tetragonal HfTa₂Ga₄ (I4/mmm)
functional: r2SCAN
DOS at E_F: 0.22 per eV per atom